* InGaZnO4 with an amorphous structure, O atom (bonded to 3 In and 1 Zn; 3.20 Å from the defect) at an O vacancy holding one H (charge -1; as H on metal; the missing O was bonded to 2 In, 1 Ga and 1 Zn; nearest metals In at 1.6 Å, In at 2.0 Å, Zn at 2.2 Å, Ga at 3.3 Å and Ga at 3.4 Å): HSE06 on r²SCAN geometries (remark: such values missed their lab check; a learned potential made the glass; metals trap two of the electrons, and in HSE06 such forms are almost never as stable as charge +1) ¹⁷O quadrupolar coupling constant C_Q 1.49 MHz
* Si(001)-2×1 surface with a single subsurface As atom beneath the reactive site, otherwise clean, reaction H* + H* → H2(g) (recombinative desorption) at neighbouring atoms of two dimers in one row (Si-H and Si-H), A = 2.36 nm² per surface cell: HSE06-D3(BJ)//r²SCAN+rVV10 (remark: not checked against measurements; a bare dimer is flat rather than buckled in some state; its electronic state is in doubt) ΔE to the non-interacting products (reaction energy) 2.03 eV, energy of reaction to the adsorbed products (desorption not included) 2.24 eV
* YAG (yttrium aluminium garnet), Er replacing Y, chemical potentials referenced to the elemental phases: rev-vdW-DF2 with HSE06 band edges (remark: the guest's 4f shell is frozen; not checked against measurements) defect formation energy with EF halfway between the VBM and CBM 0.16 eV, preferred defect charge q with the electron chemical potential at mid-gap 0.00 e
* amorphous indium gallium zinc oxide with an atomic ratio of In:Ga:Zn = 1:1:2, O atom (bonded to 1 In and 3 Zn; to 4 Zn without the defect; 2.20 Å from the defect) at an O vacancy (charge +2; the missing O was bonded to 2 In and 2 Zn; nearest metals Zn at 2.1 Å, In at 2.1 Å, In at 2.5 Å, Zn at 2.7 Å and Zn at 3.3 Å): r²SCAN (remark: not checked against measurements; a learned potential made the glass; without the cell's charged background, about 0.2 eV higher per unit of positive charge; with the core hole its sign may differ) initial-state chemical shift of the O 1s binding energy from its mean in the defect-free film 0.68 eV, initial-state O 1s core-level binding energy shift relative to the same atom in the defect-free structure 0.59 eV